DFT results

Within DFT (PBE), hexagonal VMoAs2 (P-6m2) is found to have an atomic volume of 16 Å³ per atom.